Simulation summary

[r2SCAN meta-GGA] Σ5 (001) twist grain boundary in diamond-cubic Si (remark: from thin grains and few k-points, so it can be tenths of an eV off): highest occupied level relative to the bulk valence band maximum = -0.18 eV, lowest empty level relative to the bulk conduction band minimum = 0.11 eV
[DFT (PBEsol)] Σ83 (119)[1-10] symmetric tilt grain boundary in diamond-cubic C (remark: from thin grains and few k-points, so it can be tenths of an eV off; a lower structure may exist): highest occupied level relative to the bulk valence band maximum = -0.30 eV, lowest empty level relative to the bulk conduction band minimum = -0.22 eV
[DFT (PBEsol)] (012) twin boundary in the monoclinic phase of ZrO2 (remark: from thin grains and few k-points, so it can be tenths of an eV off; the two grains' band edges are offset, which narrows the gap; a lower structure may exist; may depend on the cell's size): highest occupied level relative to the bulk valence band maximum = -0.10 eV, lowest empty level relative to the bulk conduction band minimum = 0.06 eV
[DFT (PBEsol)] [010](401) symmetrical tilt boundary in rutile-type SnO2 (remark: from thin grains and few k-points, so it can be tenths of an eV off; the two grains' band edges are offset, which narrows the gap; a lower structure may exist): highest occupied level relative to the bulk valence band maximum = 0.36 eV, lowest empty level relative to the bulk conduction band minimum = 0.03 eV